Calculated properties

[DFT-HSE06] Ru6NbHf5 (Immm), (0 0 1) surface plane, 20.3 Å thick film (remark: doubtful: it includes the strain energy of another functional's geometry): surface formation energy = 2.32 J/m²
[DFT-r2SCAN] Bi2FeF8 (C2/m), (1 0 0) surface plane, 9.3 Å thick film: surface formation energy = 0.86 J/m²
[DFT (LDA)] SnAlBaH (P3m1), (11-20) surface plane, 4.6 Å thick film (remark: doubtful: it includes the strain energy of another functional's geometry): surface formation energy = 0.87 J/m²
[DFT-HSE06] ZnNi2PdSc4 (R-3m), (10-10) surface plane, 5.2 Å thick film (remark: doubtful: it includes the strain energy of another functional's geometry): surface formation energy = 1.44 J/m²
[r2SCAN+SOC] AlGa2CuSr (I-4m2), (1 0 0) surface plane, 10.5 Å thick film: surface formation energy = 1.08 J/m²
[vdW-DF3-opt1] Ta5W (P4/mmm), (110) surface, 9.2 Å film (remark: doubtful: it includes the strain energy of another functional's geometry): surface formation energy = 2.73 J/m²
[HISS] Fe2YBSi (I4mm), (1 0 0) surface plane, 5.6 Å thick film (remark: doubtful: it includes the strain energy of another functional's geometry): surface formation energy = 1.75 J/m²
[EAM (force field)] fcc zirconium, (1 1 0) surface plane, 4.7 Å thick film: surface formation energy = 1.62 J/m² [lab value: Zr (α (hcp), P63/mmc): mean surface energy = 1.9 J/m²]